Calculations on Co3GeO4 (#121) with TM (remark: doubtful: it includes the strain energy of another functional's geometry) yield a formation energy per atom of -0.86 eV atom⁻¹.

With HSE06 hybrid DFT, we obtain for Pb3Zn3S4Te2 (P3m1) a formation energy per atom of -0.51 eV atom⁻¹.

With r²SCAN+rVV10, we obtain for TiMo3S2Se6 (P3m1) a computed bandgap of 0.00 eV.

Calculations on Ti2FeIr2PdZnGa (#24) (+1.2% [100] uniaxial strain) with GGA-PBEsol yield a V/N of 13.6 Å³ per atom.

Calculations on BaCu2SiSe4 (#23) (+1.6% [100] uniaxial strain) with HSE06 hybrid DFT yield an a-axis lattice constant of 6.568 Å, a length of lattice vector b of 7.508 Å, a lattice parameter c of 8.285 Å, a calculated density of 4.946 g cm⁻³, a mean distance to the closest neighbouring atom of 2.436 Å and a d_min(Ba–first shell) of 3.384 Å. In experiments on unstrained BaCu2SiSe4 (trigonal), the density is 5.281 g/cm³ (single crystal, calculated from X-ray cell).

With rev-vdW-DF2, we obtain for Hf5FeAg4 (#123) a magnetic moment of 0.04 μB per atom.

With rVV10, we obtain for NbPt2Se5Te (#156) a calculated density of 7.918 g cm⁻³, a mean distance to the closest neighbouring atom of 2.615 Å, an a-axis lattice constant of 3.761 Å, a lattice parameter c of 17.22 Å and a Nb-site bond length averaged over the 6 nearest neighbours of 2.766 Å.

Calculations on Ti2SnO (#194) with AM05 yield a V/N of 14.3 Å³ per atom.